| Crystal | Symmetry | Case | observed | Method | Remark | Result |
|---|---|---|---|---|---|---|
| α-quartz SiO2 | P3221 | Ag on Si's site, in its lowest form at each charge | - | DFT-HSE06 | the supercell may bias an open shell's anisotropy; a doubtful electronic state; depends on the cell's size; not checked against measurements | transition level above the valence band top at a hydrostatic volume change of -1.5% (0/-1) 2.143 eV; transition level above the valence band top at a hydrostatic volume change of +1.5% (0/-1) 2.055 eV; transition level above the valence band top at +2% biaxial strain in the (001) plane (0/-1) 2.175 eV; transition level above the valence band top at -1% strain under uniaxial stress along [100] in the most favourable orientation (0/-1) 2.107 eV; transition level above the valence band top at +1% strain under uniaxial stress along [100] in the most favourable orientation (0/-1) 2.110 eV |
| Ir (iridium) | Fm-3m | in shear on (111) along [11-2], other stresses relaxed | - | DFT-r2SCAN | past the first instability in r2SCAN | stiffness of the softest long-wavelength acoustic wave (at 12.2% shear strain) 57.8 GPa |
| low-density amorphous InGaZnO4 (4.75 g/cm³) | - | O atom (bonded to 2 In and 2 Ga; to 2 In and 1 Ga without the defect; 2.79 Å from the defect) at interstitial H (charge -1; as H on metal; nearest metals Ga at 1.6 Å, In at 2.2 Å, Zn at 3.5 Å, Zn at 3.8 Å and In at 4.0 Å) | - | DFT-r2SCAN | such values missed their lab check; a learned potential made the glass; usually not the lowest form at this charge; the sign means little, as η is near 1 | quadrupole coupling C_Q of ¹⁷O 2.75 MHz; field-gradient asymmetry η 0.96 |
| NiSi | Pnma | (011) surface, outer planes as cut: Ni2/Si2/Si2/Ni2 at depths of 0.0/0.8/1.7/2.5 Å, axes: 5.2 × 3.4 × 5.6 Å | NiSi (Pnma): work function = 4.84 eV (approximate value) | r2SCAN+rVV10//rev-vdW-DF2 | not checked against measurements | work function 4.50 eV |
| aqueous reaction H2O2 + [Si(OH)3(OAl(OH)3)]⁻ → [Al(OH)3(OOH)]⁻ + Si(OH)4 | - | undissociated molecules at 1 mol/L in pure water, no explicit solvent | - | LC-ωPBE-D3(BJ)/SMD//B3LYP-D4 | checked against only a few measurements | Gibbs energy of reaction at 25 °C 31.6 kJ/mol |
| InAs (indium arsenide) | F-43m | cleavage on the (110) plane, cut between atomic planes 2.16 Å apart, with In and As outermost on both sides | - | DFT-r2SCAN | not checked against measurements | relaxed work of separation (both faces together, in the 1×1 cell) 1.141 J/m²; rigid work of separation (both faces together, unrelaxed) 1.941 J/m²; peak traction (in rigid separation) 12.3 GPa; opening at the peak traction 0.6 Å; rigid work of separation per broken bond 1.60 eV |
| gas-phase dissociation OiPr → Me2CO + H | - | parent molecule: isopropoxyl radical | - | CCSD(T)//ωB97X-D3(BJ) | not checked against measurements | bond dissociation energy at 0 K 0.43 eV |
| RhF6/AlH3(N(CH3)3) thermal ALD process for Rh on Rh(111) | - | doses: 10 Pa for 2 s then 100 Pa for 10 s, with 5 s purges | - | a mean-field microkinetic model on RPBE//rev-vdW-DF2 (worse than guessing on published processes) | this model missed its lab check; the cycles deposit an excess of the co-reactant's metal, with solid RhAl favoured; the co-reactant alone keeps depositing its own metal; the outcome rests on a by-product's vapour pressure, which is very unsure; the cycles swing, perhaps falsely, and their mean is taken | net Rh growth per cycle (200 °C) 0.033 atoms/nm² |
| additional H atom in a-MoN | - | mean over cells | - | DFT-r2SCAN | not checked against measurements; a learned potential made the glass | zero-point correction to the solution energy at the most stable site (from H2 gas) 0.13 eV |
| S substituting for Zr in free-standing monolayer 1T-ZrS2 | - | - | - | rev-vdW-DF2 | one charge is never the lowest in HSE06 (negative U); such values missed their lab check | transition level above valence band (0/-1) 1.35 eV; transition level below conduction band (0/-1) -0.21 eV; transition level relative to the vacuum level (0/-1) -5.24 eV; transition level above valence band (-1/-2) 1.21 eV; transition level below conduction band (-1/-2) -0.07 eV; transition level relative to the vacuum level (-1/-2) -5.39 eV |
| NiAl (nickel monoaluminide) | Pm-3m | free-standing 1.21 nm thick (110) film, 6 atomic layers, with 8.6 H atoms/nm² adsorbed in an ordered layer on the top face, 300 K, current along [001] | - | RPBE on rescaled r2SCAN geometries | not checked against measurements | ballistic conductance per width (Fermi level shifted by -0.2 eV) 13.0 G₀/nm; ballistic conductance per width (Fermi level shifted by -0.1 eV) 12.1 G₀/nm; ballistic conductance per width (Fermi level shifted by +0.1 eV) 11.5 G₀/nm; ballistic conductance per width (Fermi level shifted by +0.2 eV) 11.3 G₀/nm |
| hexagonal lanthanum oxide | - | native O interstitial (O(i)), charge +1, spin 1/2, about Ci symmetry, nucleus: La with 7 O at 2.28 to 2.73 Å, 2.55 Å from the atom with the most spin, mean of 2 alike | - | r2SCAN on HSE06 geometries | this charge is never the stable one | net spin on the atom (in its Voronoi cell) 0.009 electrons |